DFT results

compound  space group  system  method  distance between F and its nearest neighbor Al in the +2 charge state [Å]  fluorine displacement from the lattice site in the +2 charge state [Å]  distance between F and its nearest neighbor Al in the 0 charge state [Å]  fluorine displacement from the lattice site in the 0 charge state [Å]
AlAs8Ga7  #216  F at the As position, ordered alloy, 16e site, 1 Al + 3 Ga neighbours at a mean 2.45 Å  r2SCAN meta-GGA  1.74  0.64  1.79  1.20